First-principles data

| compound | space group | case | method | remark | result |
|---|---|---|---|---|---|
| SrCaTi2O6 | I-42m | - | DFT (PBEsol) | doubtful: it includes the strain energy of another functional's geometry | enthalpy of formation -3.26 eV/atom |
| InBiSb4Se6Te3 | - | sheet | DFT (PBE) | doubtful | m_e* 0.63 m_0 |
| SnHgSeTe | Pmm2 | -1% uniaxial strain along [001] | DFT (PBEsol) | - | calculated band gap 0.00 eV |
| Ru2PtIrSi4 | Pm | - | r2SCAN meta-GGA | doubtful: it includes the strain energy of another functional's geometry | enthalpy of formation -0.70 eV/atom |